Mg2Cd2S2TeSe (Pm); HSE06+BSE; median photon energy of the optical transitions: 5.083 eV
HgZn7S6Se2 (P3m1, trigonal); r2SCAN; median photon energy of the optical transitions: 6.333 eV
Cu2ZnSiTe4 (Fmm2, orthorhombic); HSE06; median photon energy of the optical transitions: 4.473 eV
Zn2AlBiO6 (R3, rhombohedral); r2SCAN; median photon energy of the optical transitions: 7.200 eV
matlockite-type BiOBr, -3% equibiaxial strain in (001); G0W0+BSE; median photon energy of the optical transitions: 5.802 eV
Mg2Hg3Se5 (I-4m2), on the lattice of Mg2Hg3S5; r2SCAN; median photon energy of the optical transitions: 5.184 eV
AgVO3 (C2/m); r2SCAN; median photon energy of the optical transitions: 5.143 eV
SrTa2O6 (P4/mmm, tetragonal), +2% equibiaxial strain in (001); HSE06+BSE; median photon energy of the optical transitions: 6.285 eV